Compound	Space group	System	Theory	Remark	Result
normal Si-O bond near the interface of a-Al₂O₃ on a-SiO₂	-	0.4 Å into the amorphous Al2O3 from interface 1, total charge 0, reaction: Si-O + H2O → Si-OH + H-O	HSE06	one path at one site in one model; the molecule starts bonded to another atom; not checked against measurements	forward barrier height 2.59 eV; energy difference between final and initial states, E_f − Ei 0.69 eV
interstitial O in amorphous In-Zn oxide (In:Zn = 5:1)	-	at a site where it rests at charge 0 as a peroxide ion, with O bonded to In at 2.19 Å, In at 2.20 Å, In at 2.64 Å, and O bonded to In at 2.13 Å, In at 2.29 Å, Fermi level at the conduction band minimum, against ½O2	HISS	a learned potential made the glass; not checked against measurements, and a related check on crystals missed; a single hole may be bound too weakly; one site in one model; a lower form of another sort isn't counted	formation energy in charge state -1 0.14 eV
(0001) surface of ruthenium, initially bare, with 5.3 oxygen atoms added per square nanometer	-	recoil ejection of O from the surface, 5.67 eV O recoil perpendicular to and away from the surface, outermost site, 3 O–Ru surface bonds, cell area 0.76 nm², 0 K, one run	r2SCAN molecular dynamics	-	O rise (t = 6.82 fs) 0.53 Å; O rise (t = 15.82 fs) 1.06 Å; O rise (t = 29.09 fs) 1.58 Å; O rise (t = 43.62 fs) 2.01 Å; O rise (t = 64.62 fs) 2.51 Å
beta-Si3N4	P63/m	interstitial Rh, charge 0, spin 1/2, about C1 symmetry, nucleus: Si with 4 N at 1.73 to 1.75 Å, 2.72 Å from the atom with the most spin	DD-PBE0 on HSE06 geometries	-	site spin magnetisation (Voronoi-cell integration) -0.003 electrons
HCOOH* → CHOH* + O* on Rh(211) precovered with 9.4 CO/nm²	-	1.07 nm² surface supercell	RPBE//rev-vdW-DF2	the barrier may be too high, as the path starts above the reactants' lowest state; the reactant is unbound in this method, so this means little	forward activation barrier from the adsorbed reactant 2.75 eV
w-AlN	-	vacancy on the Al sublattice next to Y on the Al site (V_Al–Y_Al), charge -1, spin 1, about Cs symmetry, nucleus: N with 2 Al at 1.78 to 1.79 Å and 1 Y at 2.10 Å, 3.16 Å from the atom with the most spin	HSE06	-	isotropic part of the nitrogen-14 hyperfine tensor 11.0 MHz; nitrogen-14 anisotropic hyperfine parameter (A∥ − a)/2 5.26 MHz; site spin magnetisation (Voronoi-cell integration) 0.232 electrons; local s-channel spin population (PAW-sphere projection) 0.010 electrons; PAW-sphere p spin population of the atom 0.156 electrons
bare Mo(110) surface	-	band of the skeletal bend at CH bonded to two C and two Mo (the lower in wavenumber of 2 such; 2 modes per cell) at the reacting site before the step C5H5* → C5H4* + H* (earlier: Cp is adsorbed alone), 1.1 nm² supercell	r2SCAN+rVV10	such values missed their lab check in r2SCAN+rVV10	ω_harm (lowest mode of the band) 560 cm^-1; ω_harm (highest mode of the band) 569 cm^-1
gaseous OsCp2	-	name: bis(cyclopentadienyl)osmium	CCSD(T)//ωB97X-D3(BJ)	not checked against measurements	adiabatic IE 7.07 eV
O-covered Ir(111) at a coverage of 3.9 O atoms/nm², starting from the clean surface	-	removal of one surface atom as IrO3(g), surface unit cell of 0.76 nm²	rev-vdW-DF2//r2SCAN+rVV10	not checked against measurements; an upper bound	lowest removal energy found among the sites, with any ligands supplied by the surface 6.58 eV
In-Ga-Zn oxide (amorphous, 2:3:1 metal atomic ratio)	-	O atom (neighbours Zn at 1.89 Å (which has 4 O), In at 2.04 Å (4 O), In at 2.20 Å (6 O)), quenched structure 3, no defects	r2SCAN	not checked against measurements; a learned potential made the glass	initial-state contribution to the O 1s binding energy shift from the average over O atoms in the defect-free film -0.56 eV
aqueous [Ba(NH3)(OH)(H2O)6]⁺	-	distorted dodecahedral, singlet	B3LYP-D4/C-PCM with no outer waters	-	max. harmonic vib. freq. 3852 cm^-1
ZrHfO₄	Pc	Mn on the Hf site (Mn_Hf), polar orthorhombic phase, Hf and Zr in alternate (001) planes, charge +1, spin 2, about C1 symmetry, nucleus: O with 1 Mn at 1.87 Å and 2 Zr at 2.07 to 2.22 Å, 1.87 Å from the atom with the most spin	r2SCAN on HSE06 geometries	a state with opposed spins is lower; the ground state is unsure; in a test radical the isotropic part was over 25% off the all-electron value	Fermi contact hyperfine coupling a_iso of ¹⁷O -2.23 MHz; ¹⁷O anisotropic HFCC A_aniso (A∥ = A_iso + 2A_aniso) 2.69 MHz
gas-phase oxidative addition RhCp + Cl2 → RhCpCl2	-	-	ωB97M-V//ωB97X-D3(BJ)	this method missed its lab check on transition metals' reaction enthalpies	reaction enthalpy ΔHr (298 K) -409.9 kJ/mol; molar Gibbs energy change on reaction at 100 °C and a pressure of 1 bar -355.2 kJ/mol; molar Gibbs energy change on reaction at 200 °C and a pressure of 1 bar -339.9 kJ/mol; molar Gibbs energy change on reaction at 300 °C and a pressure of 1 bar -324.5 kJ/mol; molar Gibbs energy change on reaction at 400 °C and a pressure of 1 bar -309.1 kJ/mol
amorphous ZrO₂/amorphous Al₂O₃ heterostructure	-	O atom (bonded to 4 Zr at 2.08 to 2.36 Å; 2.3 Å from the defect's centre; 5.9 Å into the amorphous ZrO2 from the interface) at an O vacancy (charge 0; 5.6 Å into the amorphous ZrO2 from the interface) in a stack	PBEsol ΔSCF on HSE06 geometries	atoms' shifts narrowly missed their lab check; one small model of the interface	ΔEB(O 1s) relative to the same atom in the defect-free system 0.08 eV; initial-state part of the defect-induced O 1s BE shift (same atom, with vs. without the defect) 0.21 eV; screening part of the defect-induced O 1s core-level shift (same atom, with vs. without the defect) -0.13 eV
amorphous SiO2 with 4.1 OH per nm²	-	band of the O-H stretch of hydrogen-bonded OH bonded to Si (the highest in wavenumber of 3 such; one mode per cell) at the reacting site after the step O-H* + SiMe3(OEt) → O-SiMe2(OEt)* + CH4, 1.5 nm² cell	rev-vdW-DF2	such values missed their lab check in r2SCAN+rVV10; one small patch, and a learned potential made the glass; the product may have lower forms	ν̃_harm 3316 cm^-1
4H-SiC	P6₃mc	F in an interstitial position next to Mg on the Si site (Fᵢ–Mg_Si), 4H polytype, charge +1, spin 1, on the quasi-cubic site of Si, about Cs symmetry, nucleus: Mg with 1 F at 1.78 Å, 4 C at 2.03 to 2.23 Å and 3 Si at 2.55 to 2.58 Å, part of the defect, 2.12 Å from the atom with the most spin	HSE06	the isotropic part lacks core polarization	²⁵Mg HFC principal component Aii (smallest in magnitude) 2.40 MHz; ²⁵Mg HFC principal component Aii (middle in magnitude) 2.79 MHz; principal value of A(²⁵Mg) with the greatest magnitude 7.74 MHz
amorphous Si₂N₂O network	-	reaction Si-O + H2S → Si-SH + H-O of one molecule with one Si-O bond, one bond chosen as representative, 1.64 Å long, coordination 1 O + 3 N at the attacked Si and 2 Si at the leaving O, angle at that O 133°	r2SCAN+rVV10	a learned potential made the glass; the attacked bond doesn't fully break	zero-point vibrational energy (ZPVE) correction to the saddle-point energy relative to the free molecule and the gas-free glass 0.11 eV; zero-point energy correction to the reaction energy (relative to the free gas and the empty glass) 0.19 eV
Hf-doped MgZnO₂ (Pmc2₁), 6.25% Hf_Zn, 1.3×10²¹ cm⁻³	-	ordered alloy phase, periodic dopants in the neutral charge state, undoped r2SCAN lattice vectors, spin-orbit effects omitted	r2SCAN	not checked against measurements	centre of the Hf d level in the conduction band measured from the top of the valence band 6.18 eV; lower edge of the Hf d level in the conduction band relative to the VBM 5.69 eV; upper edge of the Hf d level in the conduction band relative to the VBM 6.95 eV; degree of filling of the Hf d-derived band lying in the conduction band 0.0 %; fraction of the conduction-band Hf d level localized on Hf 46 %
the second intermediate in the aqueous cleavage of the Si-H bond of SiH(CH3)2-H (a cluster model of hydrogen-rich SiC or SiCO) by OH⁻	-	3 further explicit waters, etchant at 1 mol/L, associative path; at this point: with the bond broken and a new group on the center	B3LYP-D4/C-PCM	-	length of the Si–H bond to the leaving group 3.469 Å; Si–O distance to the incoming group 1.661 Å; angle between the newly formed bond and the leaving-group bond 37 deg
In-Ga-Zn oxide (amorphous, 5:1:6 metal atomic ratio)	-	In atom (bonded to 4 O and 1 H; to 5 O without the defect; 2.26 Å from the defect) at an O vacancy holding one H (charge +1; as H on metal; the missing O was bonded to 3 In and 1 Ga; nearest metals Ga at 1.7 Å, In at 2.4 Å, In at 2.4 Å, In at 2.8 Å and Zn at 3.5 Å)	r2SCAN	not checked against measurements; a learned potential made the glass; without the cell's charged background, about 0.2 eV higher per unit of positive charge; with the core hole its sign may differ	initial-state contribution to the In 1s binding energy shift from the average over In atoms in the defect-free film 0.05 eV; initial-state indium 1s core-electron binding energy minus that of the same atom without the defect 0.41 eV
Ge(100)-(2×1) bearing one H and one SH per dimer, with the SH groups lined up along one side of the row	-	etch step (*Ge)2(*GeH)Ge(SH) + H2O(g) + H2O(g) → (*Ge)(*GeH)Ge(OH)(SH) + *GeH + H2O(g) (H2O breaking the Ge-Ge back bond, with a second H2O as the proton's relay), site Ge starting with bonds to S at 2.26 Å and to Ge at 2.45, 2.46, 2.50 Å, 1.28 nm² cell	RPBE//r2SCAN+rVV10	r2SCAN+rVV10 missed its lab check on barriers	energy barrier from the adsorbed state 2.23 eV; transition-state energy relative to the separated reactants 2.09 eV; ETS − E_products(ads) 0.90 eV
an As vacancy near the interface of Al2O3 on In0.5Ga0.5As(110)	-	5.0 Å into the In0.5Ga0.5As from interface 1, the upper (110) face of In0.5Ga0.5As against Al2O3, at a site bonded to 2 Ga + 2 In, Fermi level at the VBM of In0.5Ga0.5As, against grey As	HSE06	one site in one model; includes a wider rearrangement of the stack; not converged with the cell's size; not checked against measurements	defect formation energy in charge state -2 4.34 eV; defect formation energy in charge state -3 5.21 eV
rutile GeO₂	-	Ga on the Ge site next to Al on the Ge site (Ga_Ge–Al_Ge), charge -1, spin 1/2, about Cs symmetry, nucleus: Ge with 6 O at 1.86 to 1.93 Å, 3.32 Å from the atom with the most spin	DD-PBE0 on HSE06 geometries	-	e²qQ/h of ⁷³Ge -23.0 MHz; site spin magnetisation (Voronoi-cell integration) -0.001 electrons
non-crystalline silicon oxycarbide containing 9 atom % C but no H (simulation cell Si₄₂C₁₀O₆₄)	-	reaction Si-C + CH3OH → Si-OCH3 + H-C of one molecule with one Si-C bond, at one 1.94 Å bond picked for a low transition state, with the attacked Si bonded to 3 O and 1 C, and the leaving C to 4 Si at angles of 106°, 110° and 114° to the bond, with the molecule beside it, before it reacts	r2SCAN+rVV10	the glass is a bond-switching model	d(Si–C) between the attacked and leaving atoms 1.99 Å; interatomic distance from the attacked Si center to the O of the reacting molecule 2.22 Å; distance d(O–H) between the molecule's O and the H being transferred 0.97 Å; interatomic distance between the departing C and the migrating H 3.19 Å